DFT results

Calculations on the V_{Si} defect in sinoite (disilicon dinitride oxide) (N↑ − N↓ equivalent to 0 μB at q = -2 and 1 μB at q = -3, higher-lying local minimum at q = -2) with DD-r2SCAN yield a configuration coordinate displacement ΔQ for the -2/-3 transition of 6.92 amu^½ Å and a largest shift in atomic position between the relaxed -2 and -3 charge states of 0.86 Å. With transition-state theory on rev-vdW-DF2//r2SCAN+rVV10, we obtain for the reaction RuO4 → RuO4* (in which the surface's Si-N bond parts) at a full inhibitor layer of methanesulfonic acid (bound by MeSO3H + NH2* → CH3SO3* + NH3; 3.4 per nm²) on amorphous Si3N4 with 4.3 NH2 and 4.3 NH per nm² (1.16 nm² cell, gas at 10 Pa) (remark: not checked against measurements; a structure isn't fully relaxed; from a constrained structure, not a true saddle; its edge-sharing tetrahedra may be unusually reactive; its electronic state is in doubt; one patch of a glass that a learned potential made; other bonds change too; the slab has a lower form; with estimated vibrations) a log10 of the surface reaction rate constant relative to the adsorbed state, k in s⁻¹, T = 250 °C of -42.4. With r2SCAN+rVV10, we obtain for one Xe atom in carbon-doped oxide (SiCOH) with one CH3 for every three Si (amorphous Si30C10O55H30 model) (transition state with closest guest–host pair Xe···H at 2.86 Å, in one cell's bottleneck centred 1.46 Å from the nearest atom of the glass without the guest) (remark: the glass is a bond-switching model) a Bader atomic charge Q(Xe) of 0.04 e, a max. glass-atom displacement of 2.02 Å and a glass deformation energy E_def of 0.88 eV. With LAK on r2SCAN geometries, we obtain for an O atom (bonded to 2 In and 1 Ga at 1.84 to 2.13 Å) in non-crystalline In–Ga–Zn oxide with [In]:[Ga]:[Zn] = 4:2:3 (quenched sample no. 2, free of defects) (remark: such values missed their lab check; a learned potential made the glass) a NQCC C_Q for ¹⁷O of 4.41 MHz. With harmonic transition-state theory on RPBE//rev-vdW-DF2, we obtain for CH3CC* dissociation to CH2CC* and H* on the Mo/N termination of β-Mo2N(001) (remark: the program warned about an electronic state) a log10 of the reverse rate coefficient in s⁻¹ per surface site at 300 °C, for unit coverages of the reacting species of 5.7. Calculations on the reaction SiH3CH3(g) → SiH2CH3* + H* (dissociative adsorption) at the two atoms of one dimer (bare Si and bare Si) on clean Si(001)-2×1 with one P atom at the nearest top-layer site of the same type, not bonded to the site (slab model with a 2.36 nm² lateral cell) with r2SCAN+rVV10 (remark: not checked against measurements) yield an adsorption energy before reaction (negative if bound) of -0.62 eV and a reaction energy relative to the separated reactants of -2.39 eV. With r²SCAN, we obtain for Ti migration by the vacancy mechanism in Ta2N (P-31m) (on Ta's site, paired with a vacancy of Ta) (remark: this method missed its lab check) a Q at fixed vacancy concentration of 3.57 eV. With ωB97M-V//ωB97X-D3(BJ), we obtain for the gas-phase reaction NH3 + Si(OH)(OSiH3)3 → H2O + Si(NH2)(OSiH3)3 (second reactant: a molecular model of a lone silanol; surface modeled: silica) an Eckart tunneling coefficient of the highest-lying transition state at 100 °C of 1, an Eckart tunneling coefficient of the highest-lying transition state at 200 °C of 1, an Eckart tunneling coefficient of the highest-lying transition state at 300 °C of 1 and an Eckart tunneling coefficient of the highest-lying transition state at 400 °C of 1. With rev-vdW-DF2//r2SCAN+rVV10, we obtain for SiH3Cl adsorbed on H-passivated Si(100)-2×1 with each dimer atom bonded to one H (1.18 nm² of surface per supercell) (remark: not checked against measurements) an energy change on adsorption of the intact molecule (negative if bound) of -0.26 eV. Calculations on a bilayer of α-In2Se3 (fourfold side down) on α-In2Se3 (fourfold side up) midway between AcBbA BcCaB and AcBbA CaAbC stacking (-2% equibiaxial strain, bottom-up stacking notation, uppercase anions) with HSE06-D3(BJ) on r2SCAN+rVV10 geometries (remark: not checked against measurements; a layer's own planes slip at some shifts, so it may keep its form only by symmetry; sensitive to the layer spacing, which this method didn't relax) yield a relative stacking energy ΔE (reference: AcBbA BcCaB) of 26.97 meV per unit cell. Calculations on a C atom (in C5O5W; bonded to O and W, and to 3 Co of the surface) of reacted W(CO)6 (split into C5O5W (on Co) and CO (on Co)) on clean Co(0001) (areal coverage of 1.19 per square nanometer) with PBEsol ΔSCF on r2SCAN+rVV10 geometries (remark: its lab check passed, but had no case like this; other products may be lower) yield an E_B(C 1s) (E_F = 0, calibrated to one experimental line) of 285.42 eV. Calculations on an originally bare rutile-type TiO2(110) slab with 5.2 O nm⁻² removed and 2 Br added in place of each (periodic surface cell, 1.15 nm² in area) with r2SCAN+rVV10 (remark: a rebuilt layer, which a real surface needn't reach; sensitive to the slab's thickness) yield a ⟨q_Bader⟩ before modification, lifted surface Ti bonded to 3 added Br of 2.34 e, a post-modification mean Bader charge, lifted surface Ti bonded to 3 added Br of 1.99 e, an average length of the intact Ti–O back bonds before surface modification (lifted surface Ti bonded to 3 added Br) of 2.026 Å and a Ti–O bond length following modification, averaged over the intact back bonds of raised surface Ti bonded to 3 added Br of 1.765 Å. Calculations on the reaction O-InMe2* + O → O-InMe(CH2)* + OH (hydrogen abstraction by a radical; following O-H* + InMe3 → O-InMe2* + CH4; the grafted In is bonded to one O and one OH of the surface) on α-cristobalite SiO2(101) with 4.9 single silanols per nm² (1.63 nm² cell) with rev-vdW-DF2//r2SCAN+rVV10 (remark: not checked against measurements) yield a ΔE‡ relative to the adsorbed reactants of 0.14 eV, an energy of the transition state with respect to the infinitely separated reactants of -0.41 eV, a ΔE‡_rev (adsorbed products → TS) of 0.06 eV and an effective activation barrier E_eff (maximum height of any state above any preceding state, desorption included) of 0.48 eV. With a collision-limit estimate on CCSD(T)//PBE0-D3(BJ), we obtain for the gas-phase reaction Cu(hfac)(NH3) → Cu(hfac) + NH3 (hfac: hexafluoroacetylacetonato) (remark: not checked against measurements) a common logarithm of an upper bound on the high-pressure-limit rate constant in s⁻¹ at 200 °C of 1.3, a common logarithm of an upper bound on the high-pressure-limit rate constant in s⁻¹ at 300 °C of 4.0 and a common logarithm of an upper bound on the high-pressure-limit rate constant in s⁻¹ at 400 °C of 6.0. Calculations on gaseous IrH2 (name: iridium dihydride) with ωB97M-V//ωB97X-D3(BJ) yield an Ir 5d contribution to the orbital from which the electron is removed in vertical ionisation of 100 % and an RMS radius of the orbital vacated by vertical ionization of 1.1 Å. Calculations on a C atom (in C4H9O; bonded to 3 H and C) of reacted butanal (turned into C4H9O (with H from the slab, on Ru)) on Ru(0001), with a full layer of H in fcc hollows (coverage 0.99 per nm²) with r2SCAN on r2SCAN+rVV10 geometries (remark: other products may be lower) yield a ground-state partial charge on C from Bader analysis of 0.03 e. Calculations on a single H trapped at an O vacancy in amorphous In–Zn–O with an In:Zn cation ratio of 1:5 (average for 5 sites, each surrounded by 1 In and 3 Zn, Fermi energy at the conduction band edge, chemical potentials set by ½O2 and ½H2) with HSE (remark: a learned potential made the glass; not checked against measurements) yield a formation energy in charge state +1 of 2.96 eV. With HSE, we obtain for Sr-Zr co-doped wurtzite GaN with 12.5% Sr and 12.5% Zr on the cation sites (zero stress, one Ga36Sr6Zr6N48 special quasirandom structure (SQS), single-domain) (remark: not checked against measurements) an elastic stiffness C11 of 253 GPa, an elastic stiffness C12 of 119 GPa, an elastic stiffness C13 of 103 GPa, an elastic stiffness C33 of 253 GPa and an elastic stiffness C44 of 68 GPa. Calculations on Li-Al co-doped wurtzite ZnO with 4.17% Li and 4.17% Al on the cation sites (fully relaxed Zn44Li2Al2O48 supercell, one special quasi-random structure) with r2SCAN+rVV10 yield a mean basal-plane Born effective charge of O (⊥ c) of -2.05 e and a mean Z*_∥(O), parallel to c of -2.10 e. With r²SCAN, we obtain for P42/nmc-phase ZrO2 whose cation sites are 12.5% Y and whose O sites are 3.12% vacant, the vacancies compensating the dopant (fully relaxed Zr28Y4O62 supercell, one special quasi-random structure) a shortest pseudocubic lattice parameter of 5.139 Å, a pseudocubic lattice parameter b_pc, with a_pc ≤ b_pc ≤ c_pc of 5.139 Å and a longest pseudocubic lattice constant of 5.173 Å. With rev-vdW-DF2//r2SCAN+rVV10, we obtain for the ligand transfer F* + SiCl2(CH3)2 → Cl* + SiFCl(CH3)2, which hands Cl to a top Mg atom (originally bonded to 5 F) on MgF2 (110) (periodic surface cell, 1.58 nm² in area) (remark: not checked against measurements) an adsorption energy before reaction (negative if bound) of -0.88 eV and a reaction energy with products still adsorbed, relative to the separated reactants of -0.68 eV. With r2SCAN+rVV10, we obtain for a shorted capacitor of polar (Pca21) ZrO2 (111) between N-ended VN(111) electrodes (6 cation planes thick, rock-salt VN strained to fit the film, abrupt single-domain model, polarization counted from cubic fluorite, at the interface that the polarization points toward) (remark: not checked against measurements; the electrode is strained by up to 6.5%; an electrode reconstructed) an interplanar distance from the film's interfacial cation layer to the nearest electrode plane of 3.10 Å, a rumpling of the electrode's first atomic plane of 2.86 Å, an area-normalized Bader charge of the adjacent half-electrode of -1.45 e/nm², an average Bader charge of the film's outermost O atoms of -1.27 e and a largest outward offset of the film's O from its terminal cation layer of 1.55 Å. With r2SCAN+rVV10, we obtain for antipolar orthorhombic (Pbca) ZrO2 with La on 3.12% of the cation sites, Ga on 3.12% of the cation sites and compensating vacancies on 1.56% of the O sites (stress-free, one quasi-random Zr30LaGaO63 cell) (remark: not checked against measurements) a shortest pseudocubic lattice parameter of 5.036 Å, a pseudocubic lattice parameter b_pc, with a_pc ≤ b_pc ≤ c_pc of 5.095 Å and a longest pseudocubic lattice constant of 5.258 Å. With ωB97M-V/SMD//B3LYP-D4, we obtain for Ge–N bond scission in Ge(OH)3-NH2 (oxidized Ge nitride surface cluster) by aqueous H2O2 with retention of the O–O bond (extra explicit waters: 3, etchant: 1 M, mechanism: associative) (remark: this method missed its lab check) a G_rel of the 3rd intermediate (adduct, T = 25 °C, zero at isolated reactants) of 12.2 kJ/mol, a Gibbs free energy change at 25 °C on going from the separated reactants to transition state 4 (breaking of the Ge-O bond) of 16.2 kJ/mol, a G_rel of the 4th intermediate (adduct, 25 °C, separated reactants as reference) of -18.9 kJ/mol, a Gibbs free energy of the fifth transition state (Ge–N bond cleavage) relative to the separated reactants at 25 °C of 19.4 kJ/mol and a relative Gibbs energy of the post-reaction complex (25 °C, separated reactants as zero) of -8.0 kJ/mol.